Calculated properties

WMoS4 (Pm), +2.25% biaxial strain in the (001) plane; PBE+D3(BJ); lowest zone-centre optic mode frequency (negative when imaginary): 142.0 1/cm; ε_∞ (isotropic average): 12.90; orientationally averaged refractive index in the long-wavelength limit: 3.591
RuNi (P4/mmm), -1.5% uniaxial strain along [100]; DFT-PBEsol; lowest zone-centre optic mode frequency (negative when imaginary): 185.3 1/cm
tantala (Cmmm), +3% [100] uniaxial strain; DFT (r2SCAN); lowest zone-centre optic mode frequency (negative when imaginary): -73.00 1/cm
SnSi4Ge5 (I-4m2), -2.4% biaxial strain in the (001) plane; GFN1-xTB (tight binding); lowest zone-centre optic mode frequency (negative when imaginary): 33.94 1/cm
hexagonal-diamond Ge (P63/mmc), +1% uniaxial strain along [11-20]; rev-vdW-DF2; lowest zone-centre optic mode frequency (negative when imaginary): 47.27 1/cm
anti-CdCl2-type caesium oxide (R-3m); DFT-PBEsol; lowest zone-centre optic mode frequency (negative when imaginary): 49.56 1/cm; ε_∞ (isotropic average): 4.603; orientationally averaged refractive index in the long-wavelength limit: 2.145
ordered Ge0.125Si0.875 (P-4m2); DFT (LDA); lowest zone-centre optic mode frequency (negative when imaginary): 98.17 1/cm
SrCaCo2O5 (Pmmm); MACE-MPA-0 (machine-learned potential); lowest zone-centre optic mode frequency (negative when imaginary): -62.41 1/cm
In2Ga2AlN5 (R-3m); MACE-MPA-0 (machine-learned potential); lowest zone-centre optic mode frequency (negative when imaginary): 60.21 1/cm
aluminum nitride, +2% [11-20] uniaxial strain; DFT (r2SCAN); lowest zone-centre optic mode frequency (negative when imaginary): 249.4 1/cm
HfTiCN (P4/mmm); DFT-PBEsol; lowest zone-centre optic mode frequency (negative when imaginary): 226.5 1/cm
HfMg2 (Fd-3m); DFT-PBEsol; lowest zone-centre optic mode frequency (negative when imaginary): 60.44 1/cm